DFT results

formula  system  theory  remark  result
gaseous Co(SiH3)(CO)2  name: dicarbonyl(silyl)cobalt  ωB97M-V//ωB97X-D3(BJ)  a ground state's spin is unsure; spin-contaminated  contribution of silicon 3s atomic orbitals to the molecular orbital that loses an electron on vertical ionization 5 %; weight of the vertical-ionisation hole orbital outside the span of the occupied free-atom shells 7 %; RMS radius of the vertically ionized orbital 1.9 Å
gaseous SiOCl  name: chlorooxosilicon  ωB97M-V//ωB97X-D3(BJ)  -  contribution of silicon 3s atomic orbitals to the molecular orbital that loses an electron on vertical ionization 34 %; contribution of oxygen 2p atomic orbitals to the molecular orbital that loses an electron on vertical ionization 25 %; contribution of chlorine 3p atomic orbitals to the molecular orbital that loses an electron on vertical ionization 18 %; contribution of silicon 3p atomic orbitals to the molecular orbital that loses an electron on vertical ionization 18 %; weight of the vertical-ionisation hole orbital outside the span of the occupied free-atom shells 5 %; RMS radius of the vertically ionized orbital 1.7 Å
gaseous SiF2Cl  name: chlorodifluorosilyl radical  ωB97M-V//ωB97X-D3(BJ)  -  contribution of silicon 3s atomic orbitals to the molecular orbital that loses an electron on vertical ionization 34 %; contribution of silicon 3p atomic orbitals to the molecular orbital that loses an electron on vertical ionization 29 %; contribution of chlorine 3p atomic orbitals to the molecular orbital that loses an electron on vertical ionization 17 %; contribution of fluorine 2p atomic orbitals to the molecular orbital that loses an electron on vertical ionization 14 %; weight of the vertical-ionisation hole orbital outside the span of the occupied free-atom shells 6 %; RMS radius of the vertically ionized orbital 1.6 Å
gaseous Si(NMe2)(OMe)  name: (dimethylamido)(methoxo)silicon  ωB97M-V//ωB97X-D3(BJ)  -  contribution of silicon 3s atomic orbitals to the molecular orbital that loses an electron on vertical ionization 37 %; contribution of silicon 3p atomic orbitals to the molecular orbital that loses an electron on vertical ionization 33 %; contribution of oxygen 2p atomic orbitals to the molecular orbital that loses an electron on vertical ionization 15 %; contribution of nitrogen 2p atomic orbitals to the molecular orbital that loses an electron on vertical ionization 5 %; contribution of carbon 2p atomic orbitals to the molecular orbital that loses an electron on vertical ionization 4 %; RMS radius of the vertically ionized orbital 1.6 Å
gaseous SiF(OSiH3)  name: fluoro(siloxo)silicon  ωB97M-V//ωB97X-D3(BJ)  -  contribution of silicon 3s atomic orbitals to the molecular orbital that loses an electron on vertical ionization 49 %; contribution of silicon 3p atomic orbitals to the molecular orbital that loses an electron on vertical ionization 30 %; contribution of fluorine 2p atomic orbitals to the molecular orbital that loses an electron on vertical ionization 10 %; contribution of oxygen 2p atomic orbitals to the molecular orbital that loses an electron on vertical ionization 7 %; RMS radius of the vertically ionized orbital 1.6 Å